DFT results

α-cristobalite SiO2(101) with 4.9 single silanols per nm², reaction O-GaEt2* + N2H4 → O-GaEt(NHNH2)* + C2H6 (co-reactant's ligand exchange; following O-H* + GaEt3 → O-GaEt2* + C2H6; the grafted Ga is bonded to one O and one OH of the surface), 1.63 nm² cell by transition-state theory on HSE06-D3(BJ)//r2SCAN+rVV10 with a ωB97M-V cluster correction (remark: r2SCAN+rVV10 missed its lab check on barriers) -> log_10 k(100 °C) for barrier crossing by the adsorbed reactant (k in s⁻¹) -4.0, log_10 k(200 °C) for barrier crossing by the adsorbed reactant (k in s⁻¹) -0.5, log_10 k(300 °C) for barrier crossing by the adsorbed reactant (k in s⁻¹) 1.8, log_10 k(400 °C) for barrier crossing by the adsorbed reactant (k in s⁻¹) 3.5
Si(100)-(2×1):Cl with one Cl on each dimer atom, etch step (*Si)2(*SiCl)SiCl + Cl(g) → (*Si)(*SiCl)SiCl2 + *Si• (Cl• breaking the Si-Si back bond; biaxially strained by +2%), A = 1.23 nm² per surface cell by transition-state theory on HSE06-D3(BJ)//r2SCAN+rVV10 with a ωB97M-V cluster correction (remark: r2SCAN+rVV10 missed its lab check on barriers; a barrierless path may exist; semilocal DFT tends to lower or remove radicals' barriers; the saddle may be that of another motion) -> base-10 logarithm of the forward rate constant in s⁻¹ at 25 °C, with the adsorbed state as the initial state 11.1